Simulation summary

We ran r2SCAN+rVV10 on the reaction OH(surface) + HF(g) → F(surface) + H2O(g) on α-quartz SiO2(0001) with 9.7 geminal silanols per nm², after replacing 6.3 OH per nm² by F (1.44 nm² supercell) (remark: not checked against measurements) and found that its integral reaction energy at this coverage, averaged from zero coverage is -0.20 eV and its average ΔE of reaction over the coverage range from 3.5 per nm² to the present coverage is -0.22 eV.
We ran rev-vdW-DF2//r2SCAN+rVV10 on the reaction 1/2 O2(g) → O(surface) on initially bare Ru(0001), after adsorbing 1.3 O per nm² (0.76 nm² cell) (remark: r2SCAN+rVV10 missed its lab check) and found that its integral reaction energy at this coverage, averaged from zero coverage is -3.12 eV.
When the reaction HCl(g) → HCl(surface, split or whole) on initially bare monoclinic HfO2(-111), after adsorbing 0.8 HCl per nm² (1.31 nm² cell) is calculated with HSE06//r2SCAN+rVV10 (remark: not checked against measurements), the integral reaction energy at this coverage, averaged from zero coverage is -1.84 eV.
When the reaction NH3(g) → N(surface) + 3/2 H2(g) on N-adsorbed Cu(100) (θ = 3.9 N/nm², initially adsorbate-free surface) (1.01 nm² supercell) is calculated with r2SCAN+rVV10 (remark: this method missed its lab check), the integral reaction energy at this coverage, averaged from zero coverage is 1.05 eV.
When the reaction Cl(g) → Cl(surface) on initially bare β-Si3N4(10-10), after adsorbing 4.5 Cl per nm² (1.32 nm² cell) is calculated with r2SCAN+rVV10 (remark: not checked against measurements; a rebuilt layer, which a real surface needn't reach), the integral reaction energy at this coverage, averaged from zero coverage is -3.94 eV.
When the reaction O(surface) + F2(g) → 2 F(surface) + 1/2 O2(g) on initially bare (10-10) surface of wurtzite ZnO, with 0.7 nm⁻² O each replaced by 2 F (1.34 nm² supercell) is calculated with HSE06//r2SCAN+rVV10 (remark: not checked against measurements), the integral reaction energy at this coverage, averaged from zero coverage is -4.74 eV.
When the reaction 1/2 Cl2(g) → Cl(surface) on Cl-adsorbed Al(100) (θ = 0.8 Cl/nm², initially adsorbate-free surface) (1.27 nm² supercell) is calculated with r2SCAN+rVV10 (remark: this method missed its lab check), the integral reaction energy at this coverage, averaged from zero coverage is -2.21 eV.
We ran r2SCAN+rVV10 on the reaction H(surface) + HBr(g) → Br(surface) + H2(g) on Si(100)-(2×1):H (one H on each dimer atom) with 6.8 H per nm² replaced by Br (1.18 nm² supercell) (remark: this method missed its lab check on metals) and found that its integral reaction energy at this coverage, averaged from zero coverage is -0.86 eV and its average ΔE of reaction over the coverage range from 5.1 per nm² to the present coverage is -0.78 eV.
When the reaction S(g) → S(surface) on bare NiAl(110) following sulfur adsorption, 17.3 × 10¹⁴ cm⁻² S added (0.92 nm² supercell) is calculated with r2SCAN+rVV10 (remark: this method missed its lab check; a rebuilt layer, which a real surface needn't reach; r2SCAN+rVV10's magnetism here may be an artefact), the integral reaction energy at this coverage, averaged from zero coverage is -4.40 eV.
We ran RPBE//r2SCAN+rVV10 on the reaction F(g) → F(surface) on initially bare Ge(100), with buckled dimers (p(2×2)), after adsorbing 3.1 F per nm² (1.28 nm² cell) (remark: r2SCAN+rVV10 missed its lab check on metals) and found that its integral reaction energy at this coverage, averaged from zero coverage is -4.32 eV.
We ran RPBE//r2SCAN+rVV10 on the reaction HCl(g) → Cl(surface) + 1/2 H2(g) on bare TiN(100) following chlorine adsorption, 2.8 × 10¹⁴ cm⁻² Cl added (0.71 nm² supercell) (remark: not checked against measurements) and found that its integral reaction energy at this coverage, averaged from zero coverage is -1.24 eV.
We ran RPBE//r2SCAN+rVV10 on the reaction 1/2 H2(g) → H(surface) on H-adsorbed Ni(110) (θ = 5.9 H/nm², initially adsorbate-free surface) (0.68 nm² supercell) (remark: r2SCAN+rVV10 missed its lab check; its electronic state is in doubt) and found that its integral reaction energy at this coverage, averaged from zero coverage is -0.26 eV and its average ΔE of reaction over the coverage range from 2.9 per nm² to the present coverage is -0.31 eV.
We ran HSE06//r2SCAN+rVV10 on the reaction N(surface) + 3 HF(g) → 3 F(surface) + NH3(g) on AlN(10-10), initially unterminated, after 6.5 N/nm² were exchanged for 3 F each (0.93 nm² supercell) (remark: not checked against measurements; a rebuilt layer, which a real surface needn't reach) and found that its integral reaction energy at this coverage, averaged from zero coverage is -4.75 eV and its average ΔE of reaction over the coverage range from 4.3 per nm² to the present coverage is -3.73 eV.
When the reaction OH(surface) + HCl(g) → Cl(surface) + H2O(g) on OH-covered am-InGaZnO4 in a rearranged geometry, with 0.9 × 10¹⁴ OH/cm² replaced by Cl (1.16 nm² supercell) is calculated with RPBE//r2SCAN+rVV10 (remark: not checked against measurements; one patch of a glass that a learned potential made), the integral reaction energy at this coverage, averaged from zero coverage is -0.96 eV.
When the reaction OH(surface) + 1/2 F2(g) → F(surface) + 1/2 O2(g) + 1/2 H2(g) on hydroxylated anatase TiO2(001) (4.7 terminal OH nm⁻²) after exchange of 3.1 OH nm⁻² for F (1.28 nm² supercell) is calculated with rev-vdW-DF2//r2SCAN+rVV10 (remark: not checked against measurements; a rebuilt layer, which a real surface needn't reach), the integral reaction energy at this coverage, averaged from zero coverage is -0.66 eV.
We ran RPBE//r2SCAN+rVV10 on the reaction HF(g) → F(surface) + 1/2 H2(g) on initially bare Si0.5Ge0.5(100), with buckled dimers (p(2×2)), after adsorbing 4.9 F per nm² (1.23 nm² supercell) (remark: r2SCAN+rVV10 missed its lab check on metals; a rebuilt layer, which a real surface needn't reach; one random arrangement of the alloy) and found that its integral reaction energy at this coverage, averaged from zero coverage is -1.36 eV.